* OH/H-terminated Si(100)-(2×1) (one of each per dimer, all OH on the same side of the dimer row), N atom (in a molecule with no bond to the surface; bonded to 2 N; accepting an H bond from O) of intact adsorbed benzotriazole, surface concentration Γ = 0.85 nm⁻²: r2SCAN ΔSCF on r2SCAN+rVV10 geometries (remark: not checked against measurements; the surface is metastable, as it has a lower form) initial-state part of the N 1s shift (relative to N bonded to 2 N in gaseous benzotriazole) 1.06 eV